Simulation summary

AgCuS6 [P-1], neutral S vacancy (next to 2 Cu and 1 S), 32-atom cell by rVV10 => density of states within about 0.4 eV of the Fermi level 0.350 states/eV per atom
Pd12NiSn3 [P4/mmm] by r2SCAN+rVV10 => density of states within about 0.4 eV of the Fermi level 0.794 states/eV per atom
Ti2SiGe3 [C222] by r2SCAN meta-GGA => density of states within about 0.4 eV of the Fermi level 0.363 states/eV per atom
Ta$_{3}$VPd$_{4}$ [I4mm] by rMS-RPBEl => density of states within about 0.4 eV of the Fermi level 0.717 states/eV per atom
MgLa14Bi [P4/mmm], neutral La vacancy (site 1 of 5), 32-atom cell by DFT-LDA => density of states within about 0.4 eV of the Fermi level 1.372 states/eV per atom
Ba2TiMoO6 [I4/mmm], neutral Ba vacancy, 30-atom cell by r2SCAN meta-GGA => density of states within about 0.4 eV of the Fermi level 0.303 states/eV per atom
Ti$_{3}$Al$_{7}$ [P$\bar{1}$], Al$_{Ti}^{×}$ center (next to 10 Al and 2 Ti), 30-atom supercell by DFT (PBEsol) => density of states within about 0.4 eV of the Fermi level 0.476 states/eV per atom
WFePd$_{6}$ [P4/mmm], Pd$_{Fe}^{×}$ center, 32-atom supercell by HSE12s => density of states within about 0.4 eV of the Fermi level 0.268 states/eV per atom, spin polarisation near the Fermi level 8.48 %, net spin moment of the cell 14.39 μB, largest spin moment on one atom 3.813 μB
SnPtS$_{3}$Te [Cm] by DFT-LDA => density of states within about 0.4 eV of the Fermi level 0.167 states/eV per atom
V [Im-3m], W substituting for V, 1 in 32 by r2SCAN meta-GGA => density of states within about 0.4 eV of the Fermi level 1.550 states/eV per atom
FeCo2Pt [P4/mmm] by BEEF-vdW => density of states within about 0.4 eV of the Fermi level 0.986 states/eV per atom, spin polarisation near the Fermi level -58.11 %, largest spin moment on one atom 2.839 μB
Pt$_{3}$Al [Pm$\bar{3}$m] by optB88-vdW => density of states within about 0.4 eV of the Fermi level 0.624 states/eV per atom